Computed values

We ran r2SCAN+rVV10 on C8H12F6N4O6S2Zn in P-1 and found that its hole effective mass along a is 8.2 m_e.
We ran r2SCAN meta-GGA on Hf6C5 in C2/m and found that its elastic modulus c46 is 9.7 GPa.
When CrIn2F5 in C2/m is calculated with r2SCAN+U+rVV10, the electron mass parallel to the c-axis is 0.52 m_e, the me* (⊥ bc) is 10 m_e and the electron effective mass along [010] is 11 m_e.
When CuNi2Zr2 in P4/mbm is calculated with r2SCAN meta-GGA, the intensity reflection coefficient at 450 nm is 53 %, the intensity reflection coefficient at 550 nm is 55 %, the intensity reflection coefficient at 633 nm is 56 % and the intensity reflection coefficient at 650 nm is 58 %.
We ran r2SCAN meta-GGA on Ba2Pd6GeBi in C2/m and found that its absolute value of the nuclear quadrupole coupling constant of germanium is 55.4 MHz, its highest Ge NQR frequency is 9.10 MHz, its electric field gradient Vzz at Bi is 18.1 ×10²¹ V/m², its Bi quadrupolar asymmetry parameter ηQ is 0.95, its absolute value of the nuclear quadrupole coupling constant of bismuth is 185 MHz and its highest Bi NQR frequency is 28.4 MHz.
When Ba8Pt3As in R-3m is calculated with r2SCAN+rVV10, the bulk modulus is 16 GPa.
We ran HSE06 hybrid DFT on TlAgS2O8 in C2/m and found that its calculated energy gap is 2.5 eV.
We ran r2SCAN meta-GGA on Au6SnSb2 in Fdd2 and found that its Au 5d orbital occupancy per atom is 9.7, its band center ε_5d − EF of occupied Au states is -4.63 eV, its Sn 5s orbital occupancy per atom is 1.6, its band center ε_5s − EF of occupied Sn states is -7.55 eV, its Sn 5p orbital occupancy per atom is 2.7 and its band center ε_5p − EF of occupied Sn states is -3.89 eV.
When UTlO3 in Pm-3m is calculated with r2SCAN+U, the electron effective mass for density of states calculations is 12 m_e, the effective density of states in the conduction band at room temperature is 1e+21 cm⁻³, the separation between the lowest conduction band and the next one of the same spin is 0.00 eV, the mh is 12 m_e, the density of states effective mass of holes is 11 m_e and the hole effective density of states (Nv) at room temperature is 9.6e+20 cm⁻³.
We ran r2SCAN meta-GGA on PdMgLaSi2 in I-4m2 and found that its electric field gradient Vzz at Si is -2.28 ×10²¹ V/m² and its Si quadrupolar asymmetry parameter ηQ is 0.73.
We ran r2SCAN meta-GGA on SnInPt2Ca in P2_1/m and found that its D(EF) is 0.43 per eV per atom.
We ran r2SCAN meta-GGA on ZnCu3Si in R-3m and found that its plasma frequency ωp is 4.65 eV, its Fermi-surface rms average of vF is 6.62 ×10⁵ m/s, its ρλ is 16.2 ×10⁻¹⁶ Ω m², its min. plasma freq. is 4.37 eV, its highest plasma frequency ωp in any direction is 4.79 eV and its electrical resistivity times electron mean free path (ρ·λ) for transport along the best axis is 15.3 ×10⁻¹⁶ Ω m².